Formula, Space group, Functional, Result
Y-Co-Ga compound Y3CoGa5, P-62m, r2SCAN, electron occupation of the 4p subshell per gallium atom 2.3; occupied Ga 4p band center relative to the Fermi level -2.58 eV
C17H12FN3OS2, P-1, r²SCAN+rVV10, electron occupation of the 2p subshell per carbon atom 2.7; mean energy of the filled carbon 2p states measured from the valence band edge -5.11 eV; electron occupation of the 1s subshell per hydrogen atom 0.7; mean energy of the filled hydrogen 1s states measured from the valence band edge -5.87 eV; electron occupation of the 2p subshell per oxygen atom 4.6; mean energy of the filled oxygen 2p states measured from the valence band edge -3.97 eV
Rb2Na4P6O18·6H2O, P-1, r2SCAN, electron occupation of the 4p subshell per rubidium atom 6.0; mean energy of the filled rubidium 4p states measured from the valence band edge -7.93 eV; electron occupation of the 1s subshell per hydrogen atom 0.4; mean energy of the filled hydrogen 1s states measured from the valence band edge -6.04 eV; electron occupation of the 3p subshell per phosphorus atom 1.2; mean energy of the filled phosphorus 3p states measured from the valence band edge -5.22 eV
Ca-Pd-Ag-Sn compound Ca2Pd3AgSn4, P-4m2, r2SCAN, electron occupation of the 4d subshell per palladium atom 9.4; occupied Pd 4d band center relative to the Fermi level -3.36 eV; electron occupation of the 4d subshell per silver atom 9.8; occupied Ag 4d band center relative to the Fermi level -5.37 eV; electron occupation of the 5s subshell per tin atom 1.5; occupied Sn 5s band center relative to the Fermi level -7.59 eV